DFT results

- CsAlSiO4 (space group C2, No. 5): SevenNet-l3i5 (machine-learned potential) energy relative to the Pna21 ordering 15.07 meV per atom
- RuFeSi4 (space group R-3m, No. 166): PBEsol computed electronic band gap 0.00 eV
- GePb7C7Sn (space group P3m1, No. 156): MACE-MPA-0 (machine-learned potential) (remark: without LO-TO splitting) highest phonon wavenumber at q = 0 (without LO–TO splitting) 450 cm⁻¹
- MgCdSn8Se10 (space group P3m1, No. 156): r2SCAN ρ 4.819 g/cm³, ⟨dNN⟩ 2.844 Å, cell parameter a 5.010 Å, length of lattice vector c 29.74 Å, ⟨d⟩ from the Sn site to its 4 NNs 2.900 Å
- CdZnS2 (space group P-4m2), +0.75% biaxial strain in the (001) plane: PBEsol (remark: without LO-TO splitting) highest phonon wavenumber at q = 0 (without LO–TO splitting) 302 cm⁻¹
- PtWS4 (space group P2/m, No. 10): rev-vdW-DF2 formation energy -0.43 eV/atom
- MgZnO2 (space group P3m1, No. 156), uniaxially strained by -1.6% along [0001]: PBE average strain perpendicular to the loading direction 0.498 %
- Pb2TiVS6 (space group Pmm2, No. 25): LDA cell parameter a 4.622 Å, b-axis length 9.172 Å, length of lattice vector c 4.997 Å, ρ 5.532 g/cm³, ⟨dNN⟩ 2.341 Å, minimum first-shell coordination distance d_min of V 2.055 Å
- Ba2TiSnO6 (space group P4/mmm, No. 123), (001) plane strained biaxially by +1%: PBEsol out-of-plane strain ε⊥ for the (001) orientation -0.638 %
- rock salt MgO, (111) plane strained biaxially by -0.8%: HSE06@PBE computed direct band gap 6.352 eV [experimental value: unstrained MgO (cubic, Fm-3m): band gap = 7.5 eV]
- PtPdGeSi (space group P21/m, No. 11): TPSS mean density of states in a window of roughly ±0.2 eV centred on EF 0.269 states/eV per atom
- Sr2RuNbO6 (space group I4/m, No. 87): PBE (remark: doubtful) mean density of states in a window of roughly ±0.4 eV centred on EF 0.293 states/eV per atom, spin polarization near EF -59.19 %
- RbLaGe2O6 (space group P4/mmm): PBE mean density of states in a window of roughly ±0.2 eV centred on EF 0.012 states/eV per atom
- CdHgZn2S4 (space group P3m1), +2.4% biaxial strain in the (0001) plane: PBEsol0 computed electronic band gap 2.17 eV
- Cd2Si2P3I3 (space group Cm), at 4 GPa: MS2 mean density of states in a window of roughly ±0.2 eV centred on EF 0.287 states/eV per atom
- CoZnIrO4 (space group P4122, No. 91): PBE+U magnetization M 0.29 Bohr magnetons per atom